Simulation summary

MoS2, isolated sheet, +1.6% uniaxial strain in its plane, at right angles to a shortest lattice vector by PET-OMAD-S (machine-learned potential) (remark: without LO-TO splitting) → highest-frequency Γ mode without LO–TO splitting 460 1/cm
Y2TaNbO8 in C2, +1% biaxial strain in the (001) plane by DFT-PBEsol → atomic volume 12.2 A^3/atom